First-principles data

## intermetallic Co7Ni5 (Pmm2)
r²SCAN results
ρ_calc: 9.19 g/cm3
decomposition energy (negative if stable): 36 meV/atom
E_coh: 4.68 eV atom⁻¹
D(EF): 0.97 per eV per atom

## tantalum germanide Ta5Ge3 (P6_3/mcm)
r²SCAN results
ρ_calc: 14.04 g/cm3
decomposition energy (negative if stable): 100 meV/atom
E_coh: 6.75 eV atom⁻¹
D(EF): 0.66 per eV per atom

## sodium gold arsenide Na2AuAs (Cmcm)
r2SCAN+rVV10 results
ρ_calc: 6.05 g/cm3
decomposition energy (negative if stable): -78 meV/atom
E_coh: 2.84 eV atom⁻¹

## lithium palladium antimonide LiPdSb (P6_3/mmc)
GGA-PBEsol results
ρ_calc: 7.50 g/cm3
decomposition energy (negative if stable): 21 meV/atom
D(EF): 0.33 per eV per atom

## GaSrAsO (P6_3mc)
r2SCAN+rVV10 results
ρ_calc: 5.04 g/cm3
decomposition energy (negative if stable): -82 meV/atom
E_coh: 4.55 eV atom⁻¹

## intermetallic ScPdZn (P-62m)
r²SCAN results
ρ_calc: 7.01 g/cm3
decomposition energy (negative if stable): 30 meV/atom
E_coh: 3.91 eV atom⁻¹
D(EF): 0.77 per eV per atom

## Hf2Ti3Si4 (P41212)
r²SCAN results
ρ_calc: 7.12 g/cm3
decomposition energy (negative if stable): -73 meV/atom
E_coh: 5.96 eV atom⁻¹
D(EF): 0.56 per eV per atom

## Bi3SiS6 (P-1)
r2SCAN+rVV10 results
ρ_calc: 5.60 g/cm3
decomposition energy (negative if stable): 65 meV/atom
E_coh: 3.55 eV atom⁻¹

## Y2RhGe (P21/m)
r²SCAN results
ρ_calc: 6.57 g/cm3
decomposition energy (negative if stable): 49 meV/atom
E_coh: 5.31 eV atom⁻¹
D(EF): 0.63 per eV per atom

## Li3Al2 (R-3m)
r²SCAN results
ρ_calc: 1.53 g/cm3
decomposition energy (negative if stable): -9 meV/atom
E_coh: 2.58 eV atom⁻¹
D(EF): 0.19 per eV per atom

## Ag4Bi2O5 (Pnna)
r2SCAN+rVV10 results
ρ_calc: 8.79 g/cm3
decomposition energy (negative if stable): 7 meV/atom
E_coh: 3.61 eV atom⁻¹

## Tb2PtCu (Pmc21)
r²SCAN results
ρ_calc: 10.97 g/cm3
decomposition energy (negative if stable): 6 meV/atom
D(EF): 0.60 per eV per atom